First-principles data

Within DD-RSH-CAM, interstitial H in Sn₂TeS₃ in C2/m, monoclinic is found to have a (+/0) donor level above the valence band of 1.20 eV and a (+/0) donor level below the conduction band of 0.03 eV.
Interstitial H in Si₂Se₃S in Cm, monoclinic (at the chemical potential limit most favorable to the defect) was studied in r²SCAN+rVV10 with HSE06 band edges, where its defect formation energy of the +1 charge state for EF at the valence band edge equals 0.47 eV and its defect formation energy of the -1 charge state for EF at the valence band edge equals 3.88 eV.
Within DFT-HSE06, F on O's site next to Ga on Zn's site in wurtzite ZnO in P63mc is found to have a complex binding energy for Fermi energy at the valence band edge (positive = bound) of -0.90 eV, a complex binding energy for Fermi energy at mid-gap (positive = bound) of -0.90 eV, a complex binding energy for Fermi energy at the conduction band edge (positive = bound) of -0.90 eV and a complex binding energy for neutral pair from neutral constituents (positive = bound) of -0.90 eV.
InGaAlSb₃(001) surface in Imm2, orthorhombic (top layer half a layer of In, then Sb and Al and, on the other side, top layer half a layer of In, then Sb and Ga) was studied in r²SCAN+rVV10, where its average surface formation energy equals 0.79 J/m2, its bulk CBM minus lowest unoccupied surface-state energy equals 0.33 eV and its mean tensile surface stress averaged over in-plane directions equals 0.5 N/m.